DFT results

rev-vdW-DF2 gives SiH2(CH3)2* → SiH2CH3* + CH3* on Ni(111) (remark: not checked against measurements) a ΔE_rxn (species adsorbed separately) of -1.48 eV.

RPBE//rev-vdW-DF2 gives H abstraction from HCOOH* forming HCOO* and H* on Ru(0001) functionalized with 2.5 acac per nm² (1.59 nm² cell, acac: acetylacetonate) (remark: not checked against measurements) a ΔE_rxn (species adsorbed separately) of -1.42 eV.